Calculations on Fe2CoSi (P4mm) with r2SCAN (remark: metallic, and in good metals electrons carry most of the heat) yield a ratio of bulk to shear moduli (K/G) of 1.87, a vl of 6.96 km s⁻¹, a transverse acoustic velocity of 3.89 km s⁻¹, a mean sound velocity vm of 4.33 km s⁻¹, a Debye temperature θD of 581 K and a κph,min of 1.7 W/(m K).
With HSE06, we obtain for AuF8H2Rb (C2/m, monoclinic) a theoretical minimum direct band gap of 4.34 eV, a theoretical band gap with SOC of 4.35 eV and a theoretical lowest direct bandgap including spin-orbit interaction of 4.36 eV.
Calculations on O4Ra2U (Pbam, orthorhombic) with HSE06 yield a theoretical minimum direct band gap of 1.53 eV.
Calculations on B4Nb5Ru10Ti (P4/m, tetragonal) with r2SCAN yield an EFG Vzz (Ti) of -1.36 ×10²¹ V/m², an asymmetry parameter of the electric field gradient at Ti of 0.00, a Ti quadrupolar coupling constant CQ (absolute value) of 8.11 MHz, a highest-frequency Ti NQR line of 1.74 MHz, an EFG Vzz (B) of -0.11 ×10²¹ V/m² and an asymmetry parameter of the electric field gradient at B of 0.93.
Calculations on C16H12Cu2HgI4N2S (C2/c, monoclinic) with r2SCAN+rVV10 yield a theoretical VBM–CBM gap of 1.51 eV.
Calculations on Cr2Hg6O9 (P212121, orthorhombic) with r2SCAN+U yield an avg. Bader vol. (Hg) of 25.0 Å³, an avg. Bader vol. (Cr) of 7.3 Å³ and an avg. Bader vol. (O) of 15.5 Å³.
Calculations on Na2MgSnSe4 (C2) with r2SCAN yield an electronic band gap at the r2SCAN level without SOC of 1.92 eV.
With r2SCAN+U, we obtain for FeO6Sc2Sn (P1, triclinic) a mean Fe spin magnetic moment including the spin polarization it induces of 4 Bohr magnetons.
With r2SCAN, we obtain for Ru2O3F3 (R-3) a first-order pressure coefficient of the electronic gap of 2.2 meV/GPa, a theoretical ∂Eg/∂(ln V) of -0.18 eV, a theoretical change in the smallest direct energy gap per unit volumetric strain of -0.07 eV, a volume dependence of the magnetic moment, ∂ln m/∂ln V of 0.36 and an incompressibility K of 78.3 GPa.
Calculations on HfNb6Sn6 (P6/mmm, hexagonal) with r2SCAN yield a stiffness matrix element C11 of 246 GPa, a stiffness matrix element C12 of 84.9 GPa, a stiffness matrix element C13 of 51.8 GPa, a stiffness matrix element C33 of 217 GPa and a stiffness matrix element C44 of 72.5 GPa.
With r2SCAN+U, we obtain for NiO4TcZn (P1, triclinic) an E_form of -1.55 eV per atom.
Calculations on Na3IrO4 (Cmmm) with r2SCAN shifted to the HSE06 gap yield an a-axis refractive index at 589 nm of 2.03, a b-axis refractive index at 589 nm of 2.78 and an index of refraction along c at a wavelength of 589 nm of 2.24.
Calculations on MoO3Y (Pnma, orthorhombic) with r2SCAN+U yield an electron effective mass m* of 1.20 mₑ.
Calculations on the 237Np Mössbauer spectrum of NaLi2NpBr6 (R3) with r2SCAN yield a Np isomer shift relative to NpAl2 of 29 mm/s.
With r2SCAN, we obtain for BaLa2O8Te (P-1, triclinic) an E_hull of 118 meV/atom, a cohesive energy of 5.41 eV per atom, a calculated density of 5.08 g cm⁻³ and a heat of formation with spin-orbit effects included of -2.498 eV per atom.
With r2SCAN, we obtain for AuPdSc2 (Fm-3m, cubic) a volume-specific absorption cross-section σ_abs/V of a small sphere in H₂O (400–700 nm) of 29 μm²/μm³ and a volume-specific absorption cross-section σ_abs/V of a small sphere in H₂O (700–1350 nm) of 7.9 μm²/μm³.